Calculated properties

According to r²SCAN, Au5Pd2La5 (space group C2/m) has a first-neighbor distance r(Pd–Au) of 2.75 angstrom, a first-neighbor distance r(La–Pd) of 3.00 angstrom, an Au–Au nearest-neighbor distance of 3.02 angstrom and a first-neighbor distance r(La–Au) of 3.07 angstrom.
At the r²SCAN level, BeHgPO4 (space group Pna21) shows a first-neighbor distance r(P–O) of 1.53 angstrom, a first-neighbor distance r(Be–O) of 1.60 angstrom and a first-neighbor distance r(Hg–O) of 2.41 angstrom.
At the r²SCAN level, UTl6O6 (space group R-3) shows a first-neighbor distance r(U–O) of 2.10 angstrom and a first-neighbor distance r(Tl–O) of 2.49 angstrom.
At the r²SCAN level, PrScGe (space group I4/mmm) shows a first-neighbor distance r(Sc–Ge) of 2.91 angstrom and a first-neighbor distance r(Pr–Ge) of 3.20 angstrom.
According to r²SCAN, TiCaGe3 (space group P63/mmc) has a Ge–Ge nearest-neighbor distance of 2.52 angstrom, a first-neighbor distance r(Ti–Ge) of 2.61 angstrom and a first-neighbor distance r(Ca–Ge) of 3.13 angstrom.
According to r²SCAN+rVV10, Sn2KRbAs2 (space group P3m1) has a first-neighbor distance r(Sn–As) of 2.72 angstrom, a first-neighbor distance r(K–As) of 3.28 angstrom and a first-neighbor distance r(Rb–As) of 3.40 angstrom.
At the r²SCAN level, YPd2In2 (space group P21/m) shows a first-neighbor distance r(Pd–In) of 2.65 angstrom and a first-neighbor distance r(Y–Pd) of 2.91 angstrom.
At the r²SCAN+rVV10 level, C3H2K2O5 (space group P21/c) shows a first-neighbor distance r(H–O) of 0.98 angstrom, a first-neighbor distance r(H–C) of 1.10 angstrom, a first-neighbor distance r(C–O) of 1.25 angstrom and a first-neighbor distance r(K–O) of 2.64 angstrom.
According to r²SCAN, PtFe3 (space group I4/mmm) has a Fe–Fe nearest-neighbor distance of 2.57 angstrom and a first-neighbor distance r(Fe–Pt) of 2.57 angstrom.
At the r²SCAN+rVV10 level, ZrInCuTe3 (space group Cmcm) shows a first-neighbor distance r(Cu–Te) of 2.59 angstrom, a first-neighbor distance r(Zr–Te) of 2.91 angstrom and a first-neighbor distance r(In–Te) of 3.32 angstrom.
At the r²SCAN level, Pa5Zr (space group C2/m) shows a Pa–Pa nearest-neighbor distance of 3.12 angstrom and a Zr–Zr nearest-neighbor distance of 3.18 angstrom.
At the r²SCAN level, Ta2Sn2Pb4O13 (space group Imm2) shows a first-neighbor distance r(Ta–O) of 1.94 angstrom, a first-neighbor distance r(Sn–O) of 2.03 angstrom and a first-neighbor distance r(Pb–O) of 2.29 angstrom.
According to r²SCAN+U, NaBa3MoO6 (space group C2/c) has a first-neighbor distance r(Mo–O) of 1.93 angstrom, a first-neighbor distance r(Na–O) of 2.41 angstrom and a first-neighbor distance r(Ba–O) of 2.67 angstrom.
At the r²SCAN+rVV10 level, Li2TeI6 (space group R-3) shows a first-neighbor distance r(Te–I) of 2.96 angstrom and a first-neighbor distance r(Li–I) of 2.97 angstrom.
According to r²SCAN, In9La2Sr (space group P4/mmm) has a first-neighbor distance r(La–In) of 3.36 angstrom, an In–In nearest-neighbor distance of 3.37 angstrom and a first-neighbor distance r(Sr–In) of 3.38 angstrom.
According to r²SCAN+U, Mg3Ti4P6O24 (space group P-1) has a first-neighbor distance r(P–O) of 1.49 angstrom, a first-neighbor distance r(Ti–O) of 1.88 angstrom and a first-neighbor distance r(Mg–O) of 1.99 angstrom.
According to r²SCAN+rVV10, AgTl3Te2Se6 (space group C2/m) has a first-neighbor distance r(Te–Se) of 2.79 angstrom, a first-neighbor distance r(Ag–Se) of 2.80 angstrom and a first-neighbor distance r(Tl–Se) of 3.15 angstrom.
At the r²SCAN+rVV10 level, YK3I6 (space group R-3) shows a first-neighbor distance r(Y–I) of 3.02 angstrom and a first-neighbor distance r(K–I) of 3.43 angstrom.
At the r²SCAN level, CuIrSr (space group Imma) shows an Ir–Ir nearest-neighbor distance of 2.68 angstrom, a first-neighbor distance r(Ir–Cu) of 2.70 angstrom and a first-neighbor distance r(Sr–Ir) of 3.13 angstrom.
According to r²SCAN, Ho2CeNa3S6 (space group C2/m) has a first-neighbor distance r(Ho–S) of 2.74 angstrom, a first-neighbor distance r(Ce–S) of 2.84 angstrom and a first-neighbor distance r(Na–S) of 2.87 angstrom.
According to r²SCAN+rVV10, Pt2PaCsSb2 (space group P-3m1) has a first-neighbor distance r(Pt–Sb) of 2.64 angstrom, a first-neighbor distance r(Pa–Pt) of 2.99 angstrom and a first-neighbor distance r(Cs–Sb) of 3.81 angstrom.
According to r²SCAN+U, Ni2MnSnO6 (space group R3) has a first-neighbor distance r(Mn–O) of 1.90 angstrom, a first-neighbor distance r(Ni–O) of 2.01 angstrom and a first-neighbor distance r(Sn–O) of 2.02 angstrom.
According to r²SCAN, InNi2Zr2Sb (space group Pm) has a first-neighbor distance r(Ni–Sb) of 2.57 angstrom, a first-neighbor distance r(Zr–Ni) of 2.58 angstrom and a first-neighbor distance r(Ni–In) of 2.65 angstrom.
At the r²SCAN level, CaNi2Ga3 (space group Cmcm) shows a first-neighbor distance r(Ni–Ga) of 2.36 angstrom and a first-neighbor distance r(Ca–Ga) of 3.09 angstrom.